First-principles data

With MGGAC, we obtain for K₂Cu₂STe [Amm2] a CBM effective mass of 0.40 mₑ.